Calculated properties

r²SCAN+D3(BJ) run on ZrSn₃S₇Se (Pm, monoclinic), neutral V(S) (site 6 of 7), 36-atom simulation cell, with respect to the elemental phases finished: energy of formation = 2.0 eV
r²SCAN run on CuCdGaS3 (Cm), O substituting for S (next to 2 Cd, 1 Cu and 1 Ga), 1 in 18 finished: unit-cell edge length a = 12.79 Å, b-axis length = 3.829 Å, c = 5.520 Å, mean distance between the dopant and its 4 nearest neighbours = 2.341 Å, relative change in volume per atom = -1.254 %